Computed values

Crystal & Case & Theory & Result \\
\hline
the reactant complex of the gas-phase oxidative addition Rh(C2H4)2(acac) + PH3 → RhH(C2H4)2(acac)(PH2) & singlet; acac: acetylacetonate & ωB97X-D3(BJ) & P-H distance (bond that the reaction breaks) 1.41 Å; P-H Mayer bond order (bond that the reaction breaks) 0.94; Rh-P distance (bond that the reaction forms) 2.18 Å; Rh-P Mayer bond order (bond that the reaction forms) 0.95; Rh-H distance (bond that the reaction forms) 3.08 Å; Rh-H Mayer bond order (bond that the reaction forms) 0.02 \\
oxidative addition (OA) saddle point of the gas-phase reaction RhCl(CO)$_{2}$ + PH$_{3}$ → RhH(PH$_{2}$)Cl(CO)$_{2}$ & via the spin-singlet route & ωB97X-D3(BJ) & P-H distance (breaking bond) 2.17 Å; P-H Mayer bond order (breaking bond) 0.22; Rh-P distance (forming bond) 2.30 Å; Rh-P Mayer bond order (forming bond) 0.92; Rh-H distance (forming bond) 1.53 Å; Rh-H Mayer bond order (forming bond) 0.78 \\